First-principles data

Al/Nb co-substituted Sr$_{3}$Ti$_{2}$O$_{7}$ (Ruddlesden-Popper phase, 1 Al and 1 Nb replacing Ti in 2 f.u.), lowest arrangement found, stress-free, space group Amm2; HSE06 on r2SCAN+rVV10 geometries (remark: not checked against measurements); computed band gap 3.43 eV
InF$_{3}$ + SiH$_{2}$ → In(SiH$_{2}$F)F$_{2}$ (insertion, gas phase); PBE0-D3(BJ)//ωB97X-D3(BJ); molar reaction enthalpy Δ$_{r}$H at T = 298 K -373.0 kJ/mol
rhombohedral Li$_{3}$In$_{2}$ (space group R$\bar{3}$m), r2SCAN-relaxed structure; LAK + Boltzmann transport with a constant mean free path (remark: not checked against measurements); orbital magnetoresistance with the field perpendicular to the current (three-axis average, field × mean free path = 100 T nm) 0.82 %; orbital magnetoresistance with the field perpendicular to the current (three-axis average, field × mean free path = 1000 T nm) 21 %; orbital Δρ$_{∥}$/ρ$_{0}$ averaged over three axes at Bℓ = 100 T·nm 0.39 %; orbital Δρ$_{∥}$/ρ$_{0}$ averaged over three axes at Bℓ = 1000 T·nm 16 %
otherwise H-covered Si(111), band of the bend of SiH bonded to three Si (2 modes per cell) at the reacting site after the step PH3(g) → PH2* + H* (at two neighbouring top atoms (bare Si and bare Si)), 1.2 nm² cell; r2SCAN+rVV10 (remark: the product may have lower forms); ω$_{harm}$ (intensity-weighted mean) 627 cm^-1; harmonic wavenumber after deuteration (H → D) 468 cm^-1
Ge, ($\mathrm{H_{i}}$–$\mathrm{O_{i}}$) defect complex, minimum-energy configuration at every charge state; HSE06; E$_{f}$(strained) − E$_{f}$(unstrained) for q = +1 at E$_{F}$ = E$_{VBM}$, hydrostatic ΔV/V$_{0}$ = -1.5% 133 meV; E$_{f}$(strained) − E$_{f}$(unstrained) for q = +1 at E$_{F}$ = E$_{VBM}$, hydrostatic ΔV/V$_{0}$ = +1.5% -128 meV; change in defect formation energy at -2% biaxial strain in the (001) plane, most favorable orientation, charge state +1, Fermi level at the VBM 319 meV; change in defect formation energy at +2% biaxial strain in the (001) plane, most favorable orientation, charge state +1, Fermi level at the VBM -52 meV; formation enthalpy change of the defect in charge state +1 with uniaxial loading along [110] to -1% strain, preferred orientation, Fermi energy at the valence-band edge 77 meV; formation enthalpy change of the defect in charge state +1 with uniaxial loading along [110] to +1% strain, preferred orientation, Fermi energy at the valence-band edge -54 meV
monolayer MoS2, after replacing 5.7 S per nm² by O, 1.40 nm² cell; r2SCAN+rVV10 (remark: from a provisional projection); initial mean ICOHP of intact Mo–S backbonds, surface Mo later bonded to 1 added O -3.46 eV; ⟨ICOHP⟩ of intact Mo–S backbonds, after modification, surface Mo with 1 added O -3.38 eV
amorphous SiO$_{2}$ with a methylated surface, used as a model of SiOCH, having 2.8 Si-CH$_{3}$ and 1.4 OH per square nanometer, reaction O-H* + RuCpEt(CO)2 → O-RuEt(CO)2* + CpH (RuCpEt(CO)2 = dicarbonyl(cyclopentadienyl)(ethyl)ruthenium) at a full inhibitor layer of acetic acid (bound by AcOH + OH* → C2H3O2* + H2O; 0.7 per nm²), at a gas pressure of 10 Pa, in a 1.45 nm² simulation cell; transition-state theory on r2SCAN+rVV10 (remark: not checked against measurements; one patch of a glass that a learned potential made; the slab may have a lower form; with estimated vibrations); Arrhenius activation energy of the surface reaction starting from the adsorbed state at 250 °C 1.65 eV; log10(A / s⁻¹) for the reaction from the adsorbed state at 250 °C 12.4; decadic logarithm of the rate coefficient in s⁻¹ for reaction out of the adsorbed state at 250 °C -3.5; log10(k_−1/s⁻¹) for the reverse step at 250 °C 11.1; activation energy from the local Arrhenius slope for gaseous product desorption at 250 °C 0.92 eV; log10(ν$_{des}$ / s⁻¹) of the gaseous product at 250 °C 17.5
Al-substituted Pbca ZrO$_{2}$ (6.25% of cation sites) carrying both compensating (1.56%) and uncompensated (3.12%) vacancies on the O sublattice, relaxed lattice parameters and positions (zero stress), one Zr$_{30}$Al$_{2}$O$_{61}$ SQS, no configurational averaging; r2SCAN+rVV10 (remark: not checked against measurements); energy above the polar orthorhombic phase (Pca2_1) 20.4 meV per formula unit
elementary step CH$_{3}$N(CH)CH$_{2}$CH$_{2}$N(CH$_{3}$)CH$_{3}$* → CH$_{3}$N(C)CH$_{2}$CH$_{2}$N(CH$_{3}$)CH$_{3}$* + H* at the Al/Ni-terminated (110) surface of NiAl; harmonic transition-state theory on rev-vdW-DF2 (remark: this method missed its lab check on barriers); base-10 logarithm of the forward reaction rate constant in s⁻¹ at 200 °C 6.9; base-10 logarithm of the forward reaction rate constant in s⁻¹ at 300 °C 8.2; base-10 logarithm of the forward reaction rate constant in s⁻¹ at 400 °C 9.1; log10 of the reverse rate coefficient in s⁻¹ per surface site at 300 °C, for unit coverages of the reacting species 5.6
wurtzite AlN doped with 16.7% In on the cation sites, (0001) film, biaxial strain ε = 0%, one Al$_{40}$In$_{8}$N$_{48}$ quasirandom cell, no domain walls; r2SCAN+rVV10 (remark: not checked against measurements); elastic tensor component C$_{11}$ 365 GPa; elastic tensor component C$_{12}$ 135 GPa; elastic tensor component C$_{13}$ 106 GPa; elastic tensor component C$_{33}$ 361 GPa; elastic tensor component C$_{44}$ 104 GPa
otherwise clean 1 ML Ge/Si(001)-(2×1), reaction SiCl2* → SiCl* + Cl* (decomposition of an adsorbed fragment; the group's Cl moves to a surface Ge atom that is bonded to its site) bridging neighbouring atoms of two dimers in one row (Ge and Ge), periodic surface cell, 2.36 nm²; transition-state theory on rev-vdW-DF2//r2SCAN+rVV10 (remark: r2SCAN+rVV10 missed its lab check on barriers; the reference surface relaxed to a lower form); log10 of the rate constant in s⁻¹ at 400 °C 8.1; log10 of the rate constant in s⁻¹ at 600 °C 9.1; log10 of the rate constant in s⁻¹ at 800 °C 9.8; log10 of the rate constant in s⁻¹ at 1000 °C 10.3
adsorbate-free amorphous Al$_{2}$O$_{3}$, reaction SiMe3(NMe2) → SiC4H12N* + CH3* (SiMe3(NMe2) = (dimethylamino)trimethylsilane), at a gas pressure of 10 Pa, in a 1.11 nm² simulation cell; transition-state theory on rev-vdW-DF2//r2SCAN+rVV10 (remark: this method missed its lab check on sticking probabilities; one patch of a glass that a learned potential made; with estimated vibrations); Arrhenius activation energy of the surface reaction starting from the adsorbed state at 250 °C 0.98 eV; decadic logarithm of the rate coefficient in s⁻¹ for reaction out of the adsorbed state at 250 °C 2.6; log10(k_−1/s⁻¹) for the reverse step at 250 °C -3.9; decadic logarithm of the reaction probability per incident molecule at 250 °C -0.9
Ge substituting for one Ru atom 0.8 Å beneath the stepped Ru(10$\bar{1}$5) surface; rev-vdW-DF2; Ge height above the topmost atoms of the clean surface -0.57 Å; off-centre displacement of the germanium atom 0.26 Å; d$_{min}$(Ge–Ru) 2.65 Å; Bader charge on Ge 0.16 e; largest shift in a host atom's position 0.07 Å
the reaction CH3CO* → CH3* + CO* on Rh(111); r2SCAN+rVV10//rev-vdW-DF2 (remark: the same calculation in rev-vdW-DF2 missed its lab check; the slab's lower magnetic state isn't used); barrier height from the adsorbed reactant to the transition state 1.06 eV
the gas-phase reaction Ru(C2H5)Cp(CO)2 + SiF(OSiH3)3 → RuCpF(CO)2 + Si(OSiH3)3(CH2CH3), second reactant: a molecular model of a fluoride; surface modeled: silica; PW6B95-D3(BJ)//ωB97X-D3(BJ) (remark: not checked against measurements); molar reaction enthalpy Δ$_{r}$H at T = 298 K 131.7 kJ/mol
Hacac adsorbed on Al-terminated RuAl(100), Hacac: acetylacetone (enol); rev-vdW-DF2 (remark: this method missed its lab check; some starts fell apart, so it may be short-lived); adsorption energy E$_{ads}$ (negative = bound) -2.61 eV; formation energy referenced to gas-phase CH$_{4}$, H$_{2}$O and H$_{2}$ 2.68 eV
monoclinic HfO2 (space group P21/c), C on O's site, threefold O site, charge -2; PBEsol; nearest-neighbor C–O distance 2.64 Å; C–O stretching force constant for the nearest O atom 4.6 eV/Å²; C–O distance to the 2nd nearest O atom 2.70 Å; k$_{stretch}$(C–O) for the 2nd closest O atom to C 4.5 eV/Å²
clean Si0.75Ge0.25(001)-2×1, band of the antisymmetric stretch of H bonded to two Si (one mode per cell) at the reacting site after the step Si2H6(g) → Si2H5* + H* (at the two atoms of one dimer (bare Si and bare Si)), 2.4 nm² cell; PBEsol (remark: not checked against measurements; the product may have lower forms; rough, from few k-points); I$_{IR}$ per cell (in-plane, x + y) 800 km/mol
gaseous InHMe2, name: hydridodimethylindium; binary-encounter-Bethe (BEB) theory on Hartree-Fock orbitals with an ωB97M-V threshold (remark: not checked against measurements); total cross section for ionization by electron impact at 70 eV 10.7 Å²; total cross section for ionization by electron impact at 100 eV 10.3 Å²; total cross section for ionization by electron impact at 200 eV 8.29 Å²; total cross section for ionization by electron impact at 500 eV 4.97 Å²; total cross section for ionization by electron impact at 1000 eV 3.06 Å²
β-Ga$_{2}$O$_{3}$, $\mathrm{C_{O}}$ center, oxygen site having 3 gallium neighbours, mean distance 1.91 Å, excess of spin-up over spin-down worth 1 μB at charge +3 and 0 μB at charge +2, charge +2 relaxed to a metastable form; r2SCAN (remark: it has rearranged away from the named sites; one charge is never the lowest (negative U); this method missed its lab check); transition level ε(+3/+2) measured from the VBM 1.63 eV; transition level ε(+3/+2) measured down from the CBM 1.39 eV
pristine Mo(110), C atom (bonded to 2 C and N, and to Mo of the surface; C-C 1.41 to 1.45 Å, C-N 1.43 Å, C-surface Mo 2.47 Å) of intact adsorbed benzotriazole, 0.89 nm⁻² coverage; r2SCAN on r2SCAN+rVV10 geometries; initial-state Bader charge of C (no core hole) 0.17 e; Bader charge on core-ionised C, counting the hole's positive charge -0.88 e; increase in the adsorbate's Bader electron population with the core hole (an overestimate of the charge transfer) 0.89
low-density amorphous InGaZnO$_{4}$ (5.24 g/cm³), In atom (bonded to 6 O at 2.14 to 2.29 Å), defect-free, melt-quenched sample 6; HSE06 on r2SCAN geometries (remark: such values missed their lab check, which had only other elements; a learned potential made the glass); ¹¹⁵In NMR quadrupolar coupling parameter C_Q 106 MHz
Hf$_{0.5}$Zr$_{0.5}$O$_{2}$ in the polar orthorhombic phase (space group Pca2_1, No. 29) with uncompensated V_O on 3.12% of O sites, ε$_{biax}$ = +2%, (111) film, one Hf$_{16}$Zr$_{16}$O$_{62}$ SQS, monodomain, axes: 1 long, 3 along P (P = 0 in fluorite); PBEsol (remark: not checked against measurements); elastic tensor component C$_{44}$ 79 GPa; elastic tensor component C$_{55}$ 72 GPa; elastic tensor component C$_{66}$ 112 GPa
cubic ScNi$_{2}$In (space group Fm$\bar{3}$m); PBEsol (remark: not checked against measurements); λ$_{ep}$ 0.318; electron–phonon transport coupling parameter 0.352; ω$_{ln}$ (log-averaged phonon frequency) 13.3 meV